Crystal	Case	Functional	Remark	ΔBE(In 3d) relative to the In mean in the defect-free film [eV]
amorphous In-Ga oxide (In:Ga = 2:1)	In atom (with a share of the trapped electrons; neighbours O at 2.09, 2.14, 2.22 and 2.40 Å; nearest metal In at 2.76 Å; 2.55 Å from the defect) at interstitial H (charge -1; as a hydroxyl; nearest metals Ga at 2.5 Å, In at 2.5 Å, In at 2.9 Å, In at 2.9 Å and Ga at 2.9 Å)	r2SCAN ΔSCF	not checked against measurements; a learned potential made the glass; metals trap two of the electrons, and in HSE06 such forms are almost never as stable as charge +1; includes a lasting rearrangement of the glass; without the cell's charged background, about 0.2 eV higher per unit of positive charge	-0.10